First-principles data

At the TASK level, N on O's site near the interface of amorphous Al2O3 on amorphous InGaZn4O7 (0.3 Å into the amorphous Al2O3 from interface 1, at a site bonded to 1 Al + 1 Ga + 2 Zn) (remark: one site in one model; the glass itself may hold the carrier; not converged with the cell's size; the same calculation in HSE06 missed its lab check) shows an E(+1/-1) − E_V, with E_V of amorphous InGaZn4O7 of 0.32 eV.

At the HISS level, N on O's site near the interface of amorphous HfO2 on amorphous InGaZn4O7 (2.7 Å into the amorphous InGaZn4O7 from interface 1) (remark: one site in one model; includes a wider rearrangement of the stack; an unsure charge correction; its depth differs with its charge; the same calculation in HSE06 missed its lab check) shows an E(+5/+4) − E_V, with E_V of amorphous InGaZn4O7 of 1.95 eV.